Computed values

Calculations on a neutral Au antisite on the Sn site (site 2 of 3) in Bi3Sn3Cu5Au [P3m1, No. 156] (supercell size: 36 atoms) with r2SCAN+SOC yield a density of states within about 0.4 eV of the Fermi level of 0.364 states/eV per atom.
Calculations on Pd2Ge [P31m] with r2SCAN meta-GGA yield a density of states within about 0.4 eV of the Fermi level of 0.239 states/eV per atom.
With HSE06 hybrid DFT, we obtain for Al2CuPtRu2 [Cmmm, No. 65] a density of states within about 0.4 eV of the Fermi level of 0.506 states/eV per atom.
With r2SCAN meta-GGA, we obtain for a Pb dopant on an In site in In3RhLa3Si2 [P31m, No. 157] (1 of 9 replaced) a density of states within about 0.4 eV of the Fermi level of 0.435 states/eV per atom.